DFT results

bixbyite In2O3, Co_In, charge -1, spin 3/2, on the In site with 6 O at a mean 2.19 Å, about C2 symmetry, nucleus: In with 6 O at 2.11 to 2.25 Å, 3.83 Å from the atom with the most spin, mean of 2 alike | DD-PBE0 on HSE06 geometries | ¹¹⁵In nuclear quadrupole coupling constant: 132 MHz | Voronoi atomic spin population ρ: 0.002 electrons